{"formula": "RuAl", "sg": "Pm-3m, No. 221", "case": "point defect Mo_{Ru}, Δμ_i ≤ 0 and vacancy E_f ≥ 0 as the only bounds on the rich limits, no limits from other compounds", "xc": "RPBE on r2SCAN geometries", "remark": "not checked against measurements", "solution energy of Mo under Ru-rich conditions, relative to bulk Mo [eV]": 1.15, "solution energy of Mo under Al-rich conditions, relative to bulk Mo [eV]": -0.12}
{"formula": "L12 Al3Zr", "sg": "Pm-3m, No. 221", "case": "r2SCAN-relaxed structure", "xc": "r2SCAN + spin-orbit coupling", "product of bulk resistivity and electron mean free path, ρ₀λ, for constant mean free path [×10⁻¹⁶ Ω m²]": 9.75}
{"formula": "H-covered Si0.75Ge0.25(001)-2×1, strained to the lattice of Si (−1.0%)", "case": "reaction Si3H8(g) + H* → SiH3* + Si2H6(g) (exchange with a surface group; the molecule's Si atom gives one of its own H atoms to the leaving group, and takes the surface's) at a surface Si atom, 2.36 nm² cell", "xc": "ωB97M-V//r2SCAN+rVV10", "remark": "not checked against measurements; one random arrangement of the alloy", "reactant adsorption energy (negative if bound) [eV]": -0.61, "E_rxn (separated products vs. separated reactants) [eV]": -0.27, "product-complex energy relative to the separated reactants (products adsorbed, not yet desorbed) [eV]": -0.61, "E_des (product) [eV]": 0.35}
{"formula": "otherwise hydrogen-terminated Si(110) surface", "case": "band of the antisymmetric Si-H stretch of SiH3 bonded to Si (one mode per cell) at the reacting site after the step SiH3Cl(g) → SiH3* + Cl* (at two bonded surface atoms (bare Si and bare Si)), 1.3 nm² surface cell", "xc": "rev-vdW-DF2", "remark": "the product may have lower forms", "vibrational frequency in the harmonic approximation [cm^-1]": 2144}
{"formula": "amorphous Si3N4 film surface with NH2 and NH site densities of 4.3 and 4.3 nm⁻², respectively", "case": "reaction N-H* + Hf(OtBu)4 → N-Hf(OtBu)3* + tBuOH (Hf(OtBu)4 = tetrakis(tert-butoxo)hafnium) at a full inhibitor layer of acetylacetone (enol) (bound by Hacac + NH2* → C5H7O2* + NH3; 3.4 per nm²), less one molecule per cell,, surface cell area 1.16 nm²", "xc": "ωB97M-V//r2SCAN+rVV10", "remark": "not checked against measurements; its edge-sharing tetrahedra may be unusually reactive; one patch of a glass that a learned potential made; the slab has a lower form", "reaction energy before product desorption, relative to the separated reactants [eV]": 2.03, "reaction energy including product desorption, relative to the separated reactants [eV]": 1.09}
{"formula": "process e⁻ + ZrCl2(OH)2 → ZrCl2(OH)⁻ + OH (DEA, gas phase)", "xc": "r2SCAN-D4//ωB97X-D3(BJ)", "remark": "not checked against measurements", "thermochemical onset at 0 K [eV]": 4.47}
{"formula": "breakdown of Ru(CH3)(CO) already adsorbed on ruthenium (0001) into Ru(CH3)* and CO*", "xc": "optB88-vdW//rev-vdW-DF2", "remark": "this method puts whole depositions too far uphill", "reaction energy E_rxn, non-interacting separate adsorbates [eV]": -0.13}
{"formula": "adsorbed HI on amorphous Al2O3 at an OH coverage of 7.2 groups per nm²", "case": "undissociated, 0.90 molecules/nm²", "xc": "HSE06-D3//r2SCAN+rVV10", "remark": "not checked against measurements; one small patch, and a learned potential made the glass; the surface is metastable, as it has a lower form; at best metastable, as a reacted form is lower in r2SCAN+rVV10", "adsorption energy, defined as E(adsorbate/surface) − E(surface) − E(free adsorbate) [eV]": -0.54}